First-principles data

Formula, Symmetry, System, Functional, Result
C₁₈H₁₆Cl₂N₄Pd, P1̄, at 0.5 GPa, HSE06+D3, calculated E_g 4.21 eV
Zr₆C₂N, P3̄1m, -, HSE, ΔH_f -0.92 eV/atom
CsScMnBr₆, P312, -, PET-OMat-S (machine-learned potential), polycrystalline shear modulus in the Voigt-Reuss-Hill approximation 5.38 GPa; isotropic Young's modulus in the Voigt–Reuss–Hill (VRH) scheme 14.14 GPa; elastic stiffness coefficient c11 26.28 GPa; elastic stiffness coefficient c12 10.83 GPa; elastic stiffness coefficient c13 8.16 GPa; elastic stiffness coefficient c33 13.74 GPa
Si₆H₁₆O₄P₂, P1̄, -, vdW-DF3-opt1, calculated E_g 3.37 eV